Calculated properties

We ran r²SCAN+rVV10 on the reaction SiH2Cl2(g) → SiHCl2* + H* (dissociative adsorption; SiHCl2 goes to the Sn atom and H to the Ge atom) at neighbouring atoms of two dimers in one row (bare Ge and bare Sn) on clean Ge(001) 2×1 (A = 2.56 nm² per surface cell) and found that its length of the new Si-Sn bond in the product is 2.57 Å and its length of the new H-Ge bond in the product is 1.54 Å.